Calculated properties

Q: What does HSE give for Ir_Hf in monoclinic HfO2 (M_tot = 1 μ_B at q = -4, M_tot = 0 μ_B at q = -5, metastable state at q = -5) (remark: one charge is never the lowest (negative U); an unsure charge correction; such barriers missed their lab check, and real ones can be far lower)?
A: The classical barrier for electron capture at charge state -4 (configuration-coordinate diagram) is 0.13 eV and the Marcus electron-capture barrier, q = -4 is 0.13 eV.